Calculated properties

clean (-111) surface of HfO2 in the monoclinic phase, band of the antisymmetric Hf-O stretch of O bonded to three Hf (mixed with the antisymmetric Hf-O stretch of O bonded to two Hf; skeletal bend at Hf bonded to seven O; one mode per cell) at the reacting site after the step HfCl3* → HfCl2* + Cl* (earlier: HfCl4 dissociates at its bond to Cl), 1.3 nm² cell | rev-vdW-DF2 (remark: such values missed their lab check in r2SCAN+rVV10; the product may have lower forms; less sure, as it couples to atoms that were held) | harmonic normal-mode frequency 623 cm-1
rutile SnO2, point defect Cu_Sn, charge -1, 2 unpaired electrons, no free-carrier scattering, 1e20 defects/cm³, averaged over directions | r2SCAN + T-matrix and Boltzmann transport (remark: this method missed its lab check on dopants that give free carriers; the defect's scattering is probably a little low; leaves out scattering by the defect's spin or reorientation) | κ_lat at 300 K with boundary scattering (L = 20 nm) 11.0 W m⁻¹ K⁻¹ | κ_lat at 300 K with boundary scattering (L = 100 nm) 20.3 W m⁻¹ K⁻¹ | κ_lat at 300 K with boundary scattering (L = 1000 nm) 31.9 W m⁻¹ K⁻¹
amorphous In-Ga-Zn oxide (In:Ga:Zn = 1:4:1), O atom (bonded to 1 In and 2 Ga; 3.33 Å from the defect) at interstitial H (charge +1; as a hydroxyl; nearest metals Zn at 2.5 Å, Ga at 2.6 Å, In at 2.6 Å, Ga at 2.8 Å and Ga at 2.8 Å) | HSE06 on r2SCAN geometries (remark: such values missed their lab check; a learned potential made the glass; includes a lasting rearrangement of the glass) | C_Q(¹⁷O) 5.03 MHz
the second intermediate in the aqueous cleavage of the Si-H bond of Si-H at a corner of a ten-atom cage cut from silicon and capped with H, as on a (111) face (a cluster model of silicon) by NH2O⁻, 3 further explicit waters, etchant at 1 mol/L, associative path; at this point: with the bond broken and a new group on the center | B3LYP-D4/C-PCM | Si–H_LG distance (LG: leaving group) 4.362 Å | silicon–oxygen distance in the new bond 1.697 Å | angle subtended at the central atom by the added group and the leaving group 48 °
Ni(111) + 1.2 Br nm⁻² (terrace), etch step *Ni + *Br → NiBr(g) (the Ni is an adatom, and takes Br from the terrace), 0.83 nm² cell | RPBE//r2SCAN+rVV10 (remark: not checked against measurements; the open-shell product is less sure) | net reaction energy after product desorption 2.41 eV | product desorption energy 2.57 eV
hydroxyl-covered β-Ga2O3(010) slab with 5.8 terminal and 5.8 bridging OH per nm² of surface, surface Ga atom (bonded to 5 O, and to N of the adsorbate; 1.6 Å below the adsorbate-free surface's top heavy atom) beside the adsorbed product of the step O-H* + ZrCp(NMe2)3 → O-Zr(C5H5)(NMe2)2* + HNMe2, coverage 0.73 per nm² | HSE06 ΔSCF on r2SCAN+rVV10 geometries (remark: its lab check passed, but had no case like this; the product may have lower forms) | ΔE_B(Ga 2p3/2) relative to the substrate line -0.26 eV
the aqueous cleavage of the Si-Si bond of SiH(SiH3)(OH)-SiH3 (a cluster model of silicon) by HF with H3O⁺, 3 further explicit waters, etchant at 1 mol/L, its parts already together, associative path | ωB97M-V/SMD//B3LYP-D4 (remark: this method missed its lab check) | largest free energy barrier at 25 °C measured from the reactants or any preceding minimum 108.2 kJ/mol | log10 of the Eyring rate constant per bond (s⁻¹) at 25 °C and 1 M preassociated etchant -6.2
amorphous GaZnO_x (Ga/Zn = 1/5), O atom (bonded to 1 Ga and 3 Zn; 3.73 Å from the defect) at interstitial H (charge -1; as a hydroxyl; nearest metals Zn at 2.3 Å, Zn at 2.3 Å, Zn at 2.4 Å, Zn at 2.6 Å and Zn at 2.9 Å) | LAK on r2SCAN geometries (remark: such values missed their lab check; a learned potential made the glass; it may ionize in a larger cell; metals trap two of the electrons, and in HSE06 such forms are almost never as stable as charge +1; includes a lasting rearrangement of the glass) | C_Q(¹⁷O) 2.82 MHz
gaseous Ru(C2Me2)(CO)3, name: (2-butyne)tricarbonylruthenium | binary-encounter-Bethe (BEB) theory on G0W0 levels//ωB97X-D3(BJ) (remark: not checked against measurements) | peak electron-impact TICS 25.5 Å² | electron energy at the ionization cross section maximum 80 eV
substitutional Mg on one Sc site 4.8 Å below the Sc-terminated ScSi(010) surface, axes c < a < b | rev-vdW-DF2 (remark: run without spin, though it may be magnetic) | vertical position of Mg above the clean surface's outermost atoms -4.75 Å | off-centre displacement of the magnesium atom 0.07 Å | nearest-neighbor Mg–Si distance 2.73 Å | partial charge on Mg from Bader analysis 1.50 e | maximum host-atom displacement 0.06 Å
zinc-blende AlSb, point defect Rh_Al | G₀W₀@r2SCAN + r2SCAN+rVV10 relaxation energies (remark: spin-orbit coupling matters here, and is left out; less sure for a partly filled d or f shell; a charge may not be stable; not converged with the cell's size; not checked against measurements) | (+1/+2) level relative to the valence band maximum 0.09 eV
the reaction Ir(CO)* → Ir* + CO* on Si-terminated IrSi(011) (axes b < a < c) precovered with 15.3 Si per nm², 1.57 nm² cell | rev-vdW-DF2 (remark: this method puts whole depositions too far uphill; the surface itself rearranges; the layer rearranges into a lower form than its reference; an adsorbed state may be short-lived; the layer is metastable) | reaction energy with each species adsorbed separately 0.23 eV
reaction Ni(EtCp)2* + H* → Ni(EtCp)* + EtCpH* on Ni/Si-terminated NiSi(111) precovered with 2.6 H per nm², 1.54 nm² cell, EtCpH: 1-ethylcyclopentadiene | optB88-vdW//rev-vdW-DF2 (remark: the same calculation in rev-vdW-DF2 missed its lab check on clean surfaces' barriers; the layer rearranges into a higher form than its reference, and a lower one may exist; the barrier may be too low, as DFT didn't follow the whole path; DFT didn't follow the whole path; the saddle is mainly another motion than the bond's breaking) | activation energy E_a (reference: reactants adsorbed separately) 1.11 eV
ordered ZnSe0.25S0.75 (P-43m), point defect B_i, an ordered alloy | G₀W₀@r2SCAN + r2SCAN relaxation energies (remark: a lower state may be missing; the host's gap may be too narrow; not converged with the cell's size; not checked against measurements) | (0/+1) level relative to the valence band maximum 2.19 eV | (-1/0) level relative to the valence band maximum 2.88 eV
β-Si3N4(0001) with NH2 and NH coverages of 6.0 and 6.0 nm⁻², band of the N-H stretch of hydrogen-bonded NH bonded to two Si (one mode per cell) at the reacting site after the step N-H* + B2H6 → N-B2H5* + H2, 1.5 nm² cell | rev-vdW-DF2 (remark: not checked against measurements; the product may have lower forms) | IR intensity per cell with the field normal to the surface 22 km/mol
bare Ta(110), C atom (in C14H17Ru; bonded to H and 2 C, and to 2 Ta of the surface) of reacted Ru(EtCp)2 (split into C14H17Ru (on Ta) and H (on Ta)), coverage 0.81 per nm² | r2SCAN ΔSCF on r2SCAN+rVV10 geometries (remark: not checked against measurements; other products may be lower) | core-level C 1s binding-energy shift (relative to C bonded to H, 2 C and Ru in gaseous Ru(EtCp)2, the lower in binding energy of 2 such, after adding the adsorbate-free surface's work function) -0.55 eV | initial-state part of the C 1s shift (relative to C bonded to H, 2 C and Ru in gaseous Ru(EtCp)2, the lower in binding energy of 2 such, after adding the adsorbate-free surface's work function) 2.05 eV | final-state (screening) part of the C 1s shift (relative to C bonded to H, 2 C and Ru in gaseous Ru(EtCp)2, the lower in binding energy of 2 such, after adding the adsorbate-free surface's work function) -2.60 eV
amorphous InGaO_x (In/Ga = 1/1), In atom (bonded to 6 O; 2.61 Å from the defect) at interstitial H (charge +1; as a hydroxyl; nearest metals Ga at 2.4 Å, In at 2.6 Å, In at 2.6 Å, In at 2.7 Å and In at 2.9 Å) | LAK on r2SCAN geometries (remark: such values missed their lab check, which had only other elements; a learned potential made the glass) | indium-115 quadrupolar coupling C_Q 146 MHz
amorphous GaZnO_x (Ga/Zn = 2/1), Ga atom (bonded to 4 O at 1.83 to 1.89 Å) (the lower in coupling of 2 such), defect-free, quenched sample 6 | LAK on r2SCAN geometries (remark: such values missed their lab check; a learned potential made the glass) | gallium-71 quadrupolar coupling C_Q 9.3 MHz
monoclinic ZrO2, Cl_O–Sc_Zr complex, charge -1, spin 1/2, on the O site with 3 Zr at a mean 2.09 Å, about C1 symmetry, nucleus: Zr with 7 O at 2.05 to 2.30 Å, 5.6 Å from the atom with the most spin | PBEsol on HSE06 geometries | local spin population from Voronoi analysis 0.009 electrons
aqueous Ti-O scission with H2O2 as the etching species (no O-O cleavage, Ti(OH)F2-OTi(OH)3 cluster for TiO2), 3 further explicit waters, etchant at 1 mol/L, a path on which the metal first binds the new group | LC-ωPBE-D3(BJ)/SMD//B3LYP-D4 (remark: this method missed its lab check; the change with temperature is unreliable; the metal has fewer neighbors than in many solids, so may react far more easily than its film; the metal may hold too few waters; ωB97M-V's barriers on metals are below measured ones; forms with a further bridge, which can be much lower, were left out) | log10(k_Eyring/s⁻¹) per bond at 80 °C with 1 mol/L etchant 7.4
Co (Fm-3m), Mn-F complex (substitutional Mn and off-center substitutional F on two Co sites), 108-site supercell, 3.76 Å apart, on lattice sites 4.30 Å apart, sharing 2 host neighbours, F beside 4 Co | PBEsol on rescaled r2SCAN geometries (remark: the same calculation in r2SCAN missed its lab check on indium's pairs in Cu and Ag; may include binding to the vacancy beside F) | binding energy (positive for attraction) 0.008 eV
single Mn adatom at an A step (with a square microfacet) of Al(111) | DFT (PBEsol) (remark: the same calculation in r2SCAN+rVV10 missed its lab check on barriers; the adatom is metastable, as it's lower once it enters or rearranges the surface) | diffusion barrier for hops on the terrace above the step 0.076 eV | E_a for hopping along the step foot 0.511 eV | descent saddle-point energy for the hop mechanism, relative to the upper-edge adsorption site 0.499 eV | E_ES (hopping), descent saddle relative to terrace saddle 0.423 eV | step-descent barrier by exchange, from the upper step edge 0.078 eV | ESB for descent by exchange (descent transition state relative to terrace transition state) 0.002 eV
scandium and hydrogen co-doped monoclinic HfO2 (P21/c) with cation-site and anion-site dopant fractions of 6.25% and 3.12% respectively, stress-free, one quasi-random Hf30Sc2O62H2 cell | r2SCAN+rVV10 | mean Bader net atomic charge on scandium 2.11 e | mean Bader net atomic charge on hafnium 2.72 e | mean Bader net atomic charge on oxygen -1.36 e | mean Bader net atomic charge on hydrogen -0.63 e
gaseous Ti(N(CH3)2)2(CH3)Cp | ωB97X-D3(BJ) | dipole moment μ 1.23 D